With r2SCAN meta-GGA, we obtain for Sr3Sn4 (space group Immm) a permittivity at 633 nm (ε1) of 10 and a permittivity at 633 nm (ε2) of 12.
With r2SCAN meta-GGA, we obtain for YScAg2 intermetallic (space group P4/mmm) a permittivity at 633 nm (ε1) of -2.8 and a permittivity at 633 nm (ε2) of 6.7.
Calculations on Y3Rh4Zn4 intermetallic (space group Immm) with r2SCAN meta-GGA yield a permittivity at 633 nm (ε1) of -6.7 and a permittivity at 633 nm (ε2) of 29.
With r2SCAN meta-GGA, we obtain for scandium titanium boride (ScTiB3) (space group Cmcm) a permittivity at 633 nm (ε1) of 7.1 and a permittivity at 633 nm (ε2) of 15.
Calculations on molybdenum rhodium phosphide (MoRhP) (space group Pnma) with r2SCAN meta-GGA yield a permittivity at 633 nm (ε1) of 11 and a permittivity at 633 nm (ε2) of 28.
Calculations on ZrAu4 intermetallic (space group I4/m) with r2SCAN meta-GGA yield a permittivity at 633 nm (ε1) of -1.3 and a permittivity at 633 nm (ε2) of 22.
With r2SCAN meta-GGA, we obtain for neodymium palladium germanide (NdPd2Ge2) (space group I4/mmm) a permittivity at 633 nm (ε1) of -2.9 and a permittivity at 633 nm (ε2) of 8.3.
With r2SCAN meta-GGA, we obtain for barium copper arsenide (BaCuAs2) (space group Fmm2) a permittivity at 633 nm (ε1) of 4.0 and a permittivity at 633 nm (ε2) of 4.1.